Computed values

Stillinger-Weber (force field) run on CdHg3S3Te (R3m) finished: Voigt–Reuss–Hill shear modulus = 23.70 GPa, Young's modulus (Voigt–Reuss–Hill average) = 62.73 GPa, single-crystal elastic constant C11 = 92.99 GPa, single-crystal elastic constant C12 = 42.65 GPa, single-crystal elastic constant C13 = 40.78 GPa, single-crystal elastic constant C33 = 98.71 GPa
MACE-MPA-0 (machine-learned potential) run on Au-Cu compound AuCu7 (Fm-3m, No. 225) finished: Voigt–Reuss–Hill shear modulus = 47.24 GPa, Young's modulus (Voigt–Reuss–Hill average) = 126.7 GPa, single-crystal elastic constant C11 = 164.7 GPa, single-crystal elastic constant C12 = 116.6 GPa, single-crystal elastic constant C44 = 74.08 GPa, polycrystalline Poisson's ratio ν (Hill average) = 0.341
PET-OMat-S (machine-learned potential) run on Sr-Ca-Cu-Al compound SrCaCu2Al6 (Amm2, No. 38) finished: Voigt–Reuss–Hill shear modulus = 33.12 GPa, Young's modulus (Voigt–Reuss–Hill average) = 84.33 GPa, polycrystalline Poisson's ratio ν (Hill average) = 0.273, vL (polycrystal) = 5.518 km/s, transverse acoustic velocity vT in polycrystalline form = 3.082 km/s, Debye temperature ΘD from the average sound velocity = 377.3 K
vdW-DF-cx run on ordered MgTe0.2Se0.8 (Immm, No. 71) finished: Voigt–Reuss–Hill shear modulus = 39.84 GPa, Young's modulus (Voigt–Reuss–Hill average) = 96.54 GPa, polycrystalline Poisson's ratio ν (Hill average) = 0.212, vL (polycrystal) = 5.066 km/s, transverse acoustic velocity vT in polycrystalline form = 3.063 km/s
EAM (force field) run on Cu-Ni compound CuNi (Pmma, No. 51), in the unit cell of CuPt finished: Voigt–Reuss–Hill shear modulus = 19.35 GPa, Young's modulus (Voigt–Reuss–Hill average) = 54.10 GPa, polycrystalline Poisson's ratio ν (Hill average) = 0.398, vL (polycrystal) = 3.785 km/s, transverse acoustic velocity vT in polycrystalline form = 1.557 km/s, Debye temperature ΘD from the average sound velocity = 224.8 K [measured: Cu0.5Ni0.5 (alloy, Fm-3m): Young's modulus 200 GPa (film, homogeneous annealed foil, (111) texture, in-plane, microtensile test)]
MACE-MPA-0 (machine-learned potential) run on Ag3BiO4 (silver bismuth oxide) (P-43m, No. 215) finished: Voigt–Reuss–Hill shear modulus = 9.40 GPa, Young's modulus (Voigt–Reuss–Hill average) = 26.84 GPa, single-crystal elastic constant C11 = 72.26 GPa, single-crystal elastic constant C12 = 57.00 GPa, single-crystal elastic constant C44 = 10.80 GPa, polycrystalline Poisson's ratio ν (Hill average) = 0.428
PET-OMat-S (machine-learned potential) run on LiTaO3 (lithium tantalum oxide) (Pm-3m, No. 221) finished: Voigt–Reuss–Hill shear modulus = 102.6 GPa, Young's modulus (Voigt–Reuss–Hill average) = 262.3 GPa, single-crystal elastic constant C11 = 447.1 GPa, single-crystal elastic constant C12 = 72.38 GPa, single-crystal elastic constant C44 = 66.95 GPa, polycrystalline Poisson's ratio ν (Hill average) = 0.278 [measured: LiTaO3 (R3c): Young's modulus 200 GPa (approximate value); LiTaO3 (trigonal, R3c): shear modulus 92.02 GPa (298 K, Hill average of measured adiabatic single-crystal elastic constants), Poisson's ratio 0.207 (298 K, Hill average of measured adiabatic single-crystal elastic constants)]
MACE-MPA-0 (machine-learned potential) run on In5P4As (R-3m) finished: Voigt–Reuss–Hill shear modulus = 33.25 GPa, Young's modulus (Voigt–Reuss–Hill average) = 87.00 GPa, single-crystal elastic constant C11 = 119.0 GPa, single-crystal elastic constant C12 = 52.71 GPa, single-crystal elastic constant C13 = 56.83 GPa, single-crystal elastic constant C33 = 109.7 GPa
PET-OMat-S (machine-learned potential) run on Co-Cd-In compound Co4CdIn3 (P4/mmm, No. 123) finished: Voigt–Reuss–Hill shear modulus = 50.43 GPa, Young's modulus (Voigt–Reuss–Hill average) = 132.5 GPa, single-crystal elastic constant C11 = 153.3 GPa, single-crystal elastic constant C12 = 103.0 GPa, single-crystal elastic constant C13 = 99.66 GPa, single-crystal elastic constant C33 = 156.8 GPa
PET-OMat-S (machine-learned potential) run on Ca-Hf-Pt compound CaHf2Pt3 (P4/mmm, No. 123) finished: Voigt–Reuss–Hill shear modulus = 37.03 GPa, Young's modulus (Voigt–Reuss–Hill average) = 100.7 GPa, single-crystal elastic constant C11 = 156.9 GPa, single-crystal elastic constant C12 = 109.0 GPa, single-crystal elastic constant C13 = 86.07 GPa, single-crystal elastic constant C33 = 195.4 GPa
DFT (PBEsol) run on KLiTlAs (potassium lithium thallium arsenide) (R3m, No. 160), in the unit cell of KLiTlSb finished: Voigt–Reuss–Hill shear modulus = 6.37 GPa, Young's modulus (Voigt–Reuss–Hill average) = 15.84 GPa, single-crystal elastic constant C11 = 23.68 GPa, single-crystal elastic constant C12 = 7.92 GPa, single-crystal elastic constant C13 = 4.65 GPa
SevenNet-l3i5 (machine-learned potential) run on Pt-Al compound Pt3Al5 (Cmmm, No. 65) finished: Voigt–Reuss–Hill shear modulus = 20.99 GPa, Young's modulus (Voigt–Reuss–Hill average) = 60.07 GPa, polycrystalline Poisson's ratio ν (Hill average) = 0.431, vL (polycrystal) = 4.133 km/s, transverse acoustic velocity vT in polycrystalline form = 1.440 km/s, Debye temperature ΘD from the average sound velocity = 198.6 K
CHGNet 0.3.0 (machine-learned potential) run on Ca2CoZnO2S2 (P3m1, No. 156) finished: Voigt–Reuss–Hill shear modulus = 16.92 GPa, Young's modulus (Voigt–Reuss–Hill average) = 46.16 GPa, single-crystal elastic constant C11 = 83.01 GPa, single-crystal elastic constant C12 = 47.23 GPa, single-crystal elastic constant C13 = 44.69 GPa, single-crystal elastic constant C33 = 71.60 GPa
PET-OMat-S (machine-learned potential) run on ordered Hf2.5Ti0.5Rh2 (P4/mmm, No. 123) finished: Voigt–Reuss–Hill shear modulus = 29.95 GPa, Young's modulus (Voigt–Reuss–Hill average) = 84.41 GPa, single-crystal elastic constant C11 = 182.4 GPa, single-crystal elastic constant C12 = 174.3 GPa, single-crystal elastic constant C13 = 118.8 GPa, single-crystal elastic constant C33 = 206.6 GPa
MACE-MPA-0 (machine-learned potential) run on Ta-Ir-Al compound Ta3Ir4Al (P4/mmm, No. 123) finished: Voigt–Reuss–Hill shear modulus = 116.0 GPa, Young's modulus (Voigt–Reuss–Hill average) = 305.7 GPa, single-crystal elastic constant C11 = 480.0 GPa, single-crystal elastic constant C12 = 177.0 GPa, single-crystal elastic constant C13 = 194.2 GPa, single-crystal elastic constant C33 = 431.0 GPa
DFT (PBEsol) run on InGaWO6 (indium gallium tungsten oxide) (P-31c, No. 163) finished: Voigt–Reuss–Hill shear modulus = 71.98 GPa, Young's modulus (Voigt–Reuss–Hill average) = 189.3 GPa, single-crystal elastic constant C11 = 311.6 GPa, single-crystal elastic constant C12 = 148.7 GPa, single-crystal elastic constant C13 = 114.7 GPa